{"compound": "amorphous Ga-Zn-O with Ga:Zn = 1:5", "system": "Zn atom (neighbours O at 1.95, 1.97, 1.98 and 2.10 Å; nearest metal Zn at 2.69 Å; 5.27 Å from the defect) at an O vacancy (charge +1; the missing O was bonded to 4 Zn; nearest metals Zn at 1.8 Å, Zn at 1.9 Å, Zn at 2.4 Å, Zn at 3.0 Å and Zn at 3.1 Å)", "method": "HSE06 on r2SCAN geometries", "remark": "not checked against measurements; a learned potential made the glass; the isotropic part lacks core polarization; this form is never the stable one in HSE06", "isotropic ⁶⁷Zn hyperfine coupling constant [MHz]": 9.6, "smallest-magnitude ⁶⁷Zn A-tensor principal component [MHz]": 9.0, "⁶⁷Zn hyperfine principal value (intermediate in magnitude) [MHz]": 9.2, "principal ⁶⁷Zn hyperfine coupling constant of largest magnitude [MHz]": 10.5}